Simulation summary

* α-cristobalite SiO2(101) with 4.9 Si-H per nm², reacted O3 (split into OH (with H from the slab, on Si) and HO2 (with H from the slab, on Si)), coverage 0.61 per nm²: r2SCAN on r2SCAN+rVV10 geometries (remark: other products may be lower) vacuum level with the adsorbate relative to that of the adsorbate-free surface 0.13 eV
* reaction TiCl4* + H* → TiCl3* + HCl* on Al-terminated γ-TiAl(110) precovered with 8.8 H per nm², simulation cell of 1.37 nm² in the surface plane: harmonic transition-state theory on optB88-vdW//rev-vdW-DF2 (remark: the same calculation in rev-vdW-DF2 missed its lab check on clean surfaces' barriers; the barrier may be too high, as the path starts above the reactants' lowest state; the layer rearranges into a higher form than its reference, and a lower one may exist; only an estimate, as no saddle converged; may be too fast, as any rise to the separated fragments isn't counted) log10 of the forward rate constant in s⁻¹ at 200 °C, per site at unit coverages -13.0, log10 of the forward rate constant in s⁻¹ at 300 °C, per site at unit coverages -8.3, log10 of the forward rate constant in s⁻¹ at 400 °C, per site at unit coverages -4.9
* a bilayer of BiTeI (I-Bi-Te from the bottom) on BiTeI (Te-Bi-I from the bottom) sliding from AbC AbC to AbC BcA stacking, sites lettered from the bottom, anions in capitals: optB86b-vdW (remark: not checked against measurements) unit-cell parameter frozen at the single-layer value 4.341 Å
* amorphous In-Ga-O with In:Ga = 3:1, O atom (of a hydroxyl; neighbours In at 2.15 Å (which has 3 O), In at 2.20 Å (6 O); H at 1.028 Å; 1.03 Å from the defect) at interstitial H (charge -1; as a hydroxyl; nearest metals In at 2.6 Å, In at 2.6 Å, In at 2.9 Å, In at 3.2 Å and In at 3.5 Å): r2SCAN ΔSCF (remark: a learned potential made the glass; metals trap two of the electrons, and in HSE06 such forms are almost never as stable as charge +1; without the cell's charged background, about 0.2 eV higher per unit of positive charge) O 1s core-level shift (CLS) from the mean O binding energy in the pristine film 0.57 eV
* aqueous oxidation of a corner Si(OH)-Si linkage in an H-terminated 10-atom Si cluster that represents the (111) surface, by H₂O₂ in the presence of HF, 3 additional explicit water molecules, 1 M preassociated etchant, stepwise oxidation: r2SCAN-D4/SMD//B3LYP-D4 (remark: this method missed its lab check; the change with temperature is unreliable) lg(k/s⁻¹) per bond from Eyring theory at 80 °C and c(preassociated etchant) = 1 mol/L -1.0
* amorphous In-Zn-O with In:Zn = 2:1, Zn atom (neighbours O at 1.87, 1.98, 2.08 and 2.11 Å; nearest metal Zn at 2.71 Å), quenched sample no. 6, free of defects: HSE06 ΔSCF on r2SCAN geometries (remark: not checked against measurements; a learned potential made the glass) Zn 2p core-level shift (CLS) from the mean Zn binding energy in the pristine film 0.23 eV
* oxygen interstitial (O_i) in a-In-Ga-Zn-O with In:Ga:Zn = 1:2:1, at a site where it rests at charge 0 as a peroxide ion, with O bonded to Ga at 1.93 Å, Zn at 1.99 Å, and O bonded to Ga at 1.84 Å, Fermi level at the conduction band minimum, against ½O2: DD-PBE0 (remark: a learned potential made the glass; not checked against measurements, and a related check on crystals missed; one site in one model) E^f (q = 0) 0.80 eV, E^f (q = -2) -2.43 eV
* gaseous GeHF2, name: difluorogermyl radical: binary-encounter-Bethe (BEB) theory on G0W0 levels//ωB97X-D3(BJ) (remark: this method missed its lab check) maximum total EI cross section 5.68 Å²
* wurtzite aluminum nitride [P6₃mc, #186], C–Mg complex (C_N–Mg_Al), charge +1, spin 1/2, about C1 symmetry, nucleus: N with 4 Al at 1.85 to 1.90 Å, 3.09 Å from the atom with the most spin: DFT-HSE06 (remark: this charge is never the stable one) isotropic hyperfine parameter A_iso of ¹⁴N 7.23 MHz, dipolar hyperfine coupling T of ¹⁴N (A∥ = A_iso + 2T) 2.24 MHz, e²Qq/h (¹⁴N) -0.33 MHz, nuclear quadrupole coupling asymmetry η 0.52, Voronoi atomic spin population ρ 0.041 electrons, integrated s spin density inside the atomic PAW sphere 0.003 electrons
* fluorinated m-HfO₂(001) with 7.6 bridging F/nm², F atom (bonded to C; one of 3 alike) of intact adsorbed CF4, 0.95 nm⁻² coverage: PBEsol ΔSCF on r2SCAN+rVV10 geometries (remark: not checked against measurements; one of several forms of this termination; the surface is metastable, as it has a lower form) F 1s XPS chemical shift referenced to the F atom bonded to C in the free CF₄ molecule -0.33 eV
* gaseous SiH2(NHtBu)2, name: bis(tert-butylamino)silane (BTBAS): binary-encounter-Bethe (BEB) theory on G0W0 levels//ωB97X-D3(BJ) (remark: not checked against measurements) Maxwell-averaged electron ionisation rate coefficient ⟨σv⟩ at Te = 2 eV 7.5e-16 m³/s, Maxwell-averaged electron ionisation rate coefficient ⟨σv⟩ at Te = 3 eV 6.2e-15 m³/s, Maxwell-averaged electron ionisation rate coefficient ⟨σv⟩ at Te = 5 eV 4.2e-14 m³/s, Maxwell-averaged electron ionisation rate coefficient ⟨σv⟩ at Te = 10 eV 2.2e-13 m³/s
* monolayer MoS2 on a polar monolayer of α-In2Se3-type Ga2S3, 2×2 on √3×√3 cells, rotated by 30°, the polar layer strained to fit, the polar layer's dipole towards MoS2, which lies on its fourfold side: optB86b-vdW (remark: not checked against measurements; this method probably binds layers somewhat too strongly) interlayer binding energy 18.30 meV Å⁻²
* bare (001) surface of C54-TiSi₂, C atom (bonded to O and Mo; one of 3 alike) of intact adsorbed Mo(CO)6, 0.64 nm⁻² coverage: r2SCAN+rVV10 (remark: the thin slab distorts; the surface is metastable, as it has a lower form; at best metastable, as a reacted form is lower) interatomic distance between bonded C and O atoms 1.15 Å, interatomic distance between bonded C and Mo atoms 2.02 Å, vertical position with respect to the top non-H surface atom prior to adsorption 3.7 Å
* V atom occupying an W site in amorphous W₅₀Si₂₀N₃₀, mean of the per-site values: RPBE on r2SCAN geometries (remark: not checked against measurements; a learned potential made the glass; sites were chosen for an easy hop of the host's atom) attractive interaction energy with a neighbouring W vacancy (negative if repulsive) 0.06 eV, Q − Q_self for the vacancy hop, with W as the self-diffusing atom (barrier difference less binding) -0.22 eV
* amorphous mixed oxide of indium, gallium and zinc in the atomic proportions 5:1:6, Zn atom (neighbours O at 1.91, 1.95 and 2.04 Å; H at 1.60 Å; nearest metal In at 2.86 Å; 1.6 Å from the defect) at an O vacancy holding one H (charge -1; as H on metal; the missing O was bonded to 3 In and 1 Zn; nearest metals Zn at 1.7 Å, In at 1.9 Å, In at 2.7 Å, Zn at 3.1 Å and In at 3.2 Å): LAK on r2SCAN geometries (remark: such values missed their lab check; a learned potential made the glass; metals trap two of the electrons, and in HSE06 such forms are almost never as stable as charge +1) electric quadrupole interaction constant C_Q(⁶⁷Zn) 19.5 MHz, asymmetry parameter of the nuclear quadrupole interaction 0.39
* a Si vacancy near the interface of SiO2 on Si0.75Ge0.25(001) strained to Si, 3.5 Å into the Si0.75Ge0.25 from interface 1, at a site bonded to 1 Ge + 3 Si: DFT-r2SCAN (remark: one site in one model; a nearby site is lower; a lower state of another sort isn't counted; includes a wider rearrangement of the stack; not converged with the cell's size; the same calculation in HSE06 missed its lab check) U_eff = E(q+1) + E(q−1) − 2E(q) at q = 0 0.69 eV, U_eff = E(q+1) + E(q−1) − 2E(q) at q = -1 0.31 eV